DFT results

## amorphous InGaZnO₄ quenched at 270 K/ps, O atom (bonded to 2 Ga; to 1 In and 2 Ga without the defect; 3.45 Å from the defect) at an O vacancy (charge +2; the missing O was bonded to 1 In and 2 Zn; nearest metals Zn at 2.6 Å, Zn at 2.7 Å, In at 3.1 Å, Zn at 3.5 Å and Ga at 3.6 Å)
HSE06 on r2SCAN geometries results
remark: such values missed their lab check; a learned potential made the glass; includes a lasting rearrangement of the glass
¹⁷O quadrupolar coupling constant C_Q: 4.44 MHz